Calculations on LiBiTe2 (R-3m) with LDA yield an electron band mass of 0.14 m_e.

With rVV10, we obtain for SrBi2O4 (C2/m) (+0.75% biaxial strain in the (100) plane) a min. optical phonon freq. at Γ (imag. as negative) of 36.87 cm^-1.